Cu adatom on Cu(100), 1.5% biaxial tension by transition-state theory on PBEsol with r2SCAN+rVV10's prefactor (remark: not checked against measurements) -> single-path hopping rate in the most favorable direction at 25 °C 21 s⁻¹, single-path hopping rate in the most favorable direction at 100 °C 3900 s⁻¹, single-path hopping rate in the most favorable direction at 250 °C 1.5e+06 s⁻¹, single-path hopping rate in the most favorable direction at 400 °C 3.9e+07 s⁻¹
Si adatom on Ti(0001) by transition-state theory on RPBE with PBEsol's prefactor (remark: the same calculation in r2SCAN+rVV10 missed its lab check on barriers) -> single-path hopping rate in the most favorable direction at 25 °C 9.9e+10 s⁻¹, single-path hopping rate in the most favorable direction at 100 °C 2.3e+11 s⁻¹